Simulation summary

When PtHf₂Se₄Te₂ [Cm, monoclinic] is calculated with r2SCAN+D3(BJ), the mean Pt-site bond distance (CN = 6) is 2.608 Å.
We ran r2SCAN on PtPd₂ZrSi₄ [Pm, monoclinic] and found that its mean Pt-site bond distance (CN = 6) is 2.470 Å.
We ran r2SCAN+rVV10 on TaPt₂Te₆ [C2/m, monoclinic] and found that its mean Pt-site bond distance (CN = 6) is 2.712 Å.
We ran PBEsol on FePtSe4 [P21/c] (remark: doubtful) and found that its mean Pt-site bond distance (CN = 6) is 2.539 Å.
When PtMoSe3Te [Pm] is calculated with r2SCAN+rVV10, the mean Pt-site bond distance (CN = 6) is 2.650 Å.